First-principles data

Sr2Au3 (Cmcm, #63) / PET-OMAD-S (machine-learned potential) / compression modulus: 48 GPa
Ru2CuAl3 (P4/mmm, #123), (101) slab, 11.4 Å film / HSE06 / calculated band gap: 0.00 eV
BaCu2Te2 (Pnma, #62), (010) slab, 6.6 Å film / HSEsol / calculated band gap: 1.70 eV
TiAgCu4 (F-43m), neutral Ag-on-Cu antisite, 24-atom cell, from the pure elements / LDA (remark: doubtful: it includes the strain energy of another functional's geometry) / ΔEf: 0.50 eV
MgZr2Ti (P4/mmm, #123), (110) slab, 6.4 Å film / r2SCAN / vacuum work function: 3.67 eV
Ti4AuInN2 (P-6m2, #187), neutral Ti-on-Au antisite defect, 32-atom cell, from the pure elements / PET-OMat-S (machine-learned potential) / ΔEf: 0.59 eV
Sc2Pt2Se7 (Fd-3m, #227) / mBEEF / calculated band gap: 0.00 eV
YSiTe3 (P-31m, #162), atomically thin sheet, 2 layers / r2SCAN+D3(BJ) / me*: 0.35 m0